formula; system; method; remark; result
diffusion of the interstitial Al along the Σ3 (112)[1-10] symmetric tilt grain boundary in rock-salt TiN; -; PBEsol; not checked against measurements; migration barrier (along [1-10]) 2.36 eV
single Si adatom on the Hf-terminated surface of the CuAl2-type Hf2Si(110) slab; topmost atoms moved to the most favorable positions found, as-cut periodicity retained; PBEsol; "the same calculation in r2SCAN missed its lab check on pure metals' adatoms; this form of the face wouldn't be stable in equilibrium; the path runs obliquely to this direction"; "migration barrier (along [1-1-1]) 1.07 eV; activation energy of diffusion, formation plus migration (along [1-1-1], stoichiometric crystal at 300 °C) 1.36 eV; migration barrier (across [1-1-1]) 1.07 eV; activation energy of diffusion, formation plus migration (across [1-1-1], stoichiometric crystal at 300 °C) 1.36 eV"